Calculated properties

formula  symmetry  system  theory  average volume per atom [Å^3/atom]
Ti4CoAl7  Imm2  -3% biaxial strain in the (001) plane  SevenNet-l3i5 (machine-learned potential)  15.0
Hf3SnO8  Pmm2  +1% uniaxial strain along [100]  DFT (PBE)  11.5